PBE+D3(BJ) gives NbWS$_4$ [P$\bar{6}$m2] (under biaxial strain of -0.5% in the (0001) plane) a lowest q = 0 optical phonon frequency ν$_{opt}$ (minus sign if imaginary) of 28.42 cm-1.
CHGNet 0.3.0 (machine-learned potential) predicts that ordered Ca$_{0.5}$Sr$_{0.5}$O$_2$ [I422] (uniaxial [001] strain of -1.5%) has a lowest q = 0 optical phonon frequency ν$_{opt}$ (minus sign if imaginary) of 68.90 cm-1.
DFT (PBEsol) predicts that Si [P63/mmc] has a lowest q = 0 optical phonon frequency ν$_{opt}$ (minus sign if imaginary) of -89.03 cm-1.
DFT (PBEsol) gives lithium indium ditelluride (LiInTe$_2$) [R3m] a lowest q = 0 optical phonon frequency ν$_{opt}$ (minus sign if imaginary) of 28.75 cm-1.
SevenNet-0 (machine-learned potential) predicts that Fe7Pt8Mn [Cmmm] has a lowest q = 0 optical phonon frequency ν$_{opt}$ (minus sign if imaginary) of -43.43 cm-1.
MACE-MPA-0 (machine-learned potential) gives Fe$_5$Co$_3$B$_4$ [Cm] a lowest q = 0 optical phonon frequency ν$_{opt}$ (minus sign if imaginary) of 137.8 cm-1.
DFT-LDA gives galena (lead monosulfide) [Fm$\bar{3}$m] (under biaxial strain of +0.5% in the (001) plane) a lowest q = 0 optical phonon frequency ν$_{opt}$ (minus sign if imaginary) of 44.93 cm-1.
DFT (PBEsol) predicts that BeS2 [Cccm] has a lowest q = 0 optical phonon frequency ν$_{opt}$ (minus sign if imaginary) of 120.0 cm-1.